Calculated properties

Crystal & Symmetry & Functional & Remark & Energy of mixing from RbGaCl3 and RbGaBr3 in the C2/m structure [meV/atom] \\
\hline
triclinic GaRbBrCl$_{2}$ & P1 & r²SCAN+D3(BJ)-ATM & doubtful: it includes the strain energy of another functional's geometry & 0.984 \\